[r2SCAN] ZrAg2 [Cmcm]: shear modulus = 37.5 GPa, Young's modulus = 102 GPa, Poisson ratio = 0.36, density = 9.03 g/cm³, hydrostatic bulk modulus = 118 GPa, universal anisotropy index = 2.0
[r2SCAN] In2PtPd6 [Fmmm]: calculated band gap with spin-orbit coupling = 0.00 eV